DFT results

compound, space group, system, theory, WF [eV]
Mg₅Zn(101̄0) surface, R32, 6.2 Å thin film, GGA-PBEsol, 3.48
FeIr₃Zn₂(010) surface, Cmmm, 19.0 Å thin film, HSE06, 4.92
Cu₃Sn(100) surface, I4/mmm, 7.7 Å thin film, HSE06, 4.47
SrCa2Zn3, P4/mmm, "(110) surface, 7.8 Å film", r2SCAN+rVV10, 3.09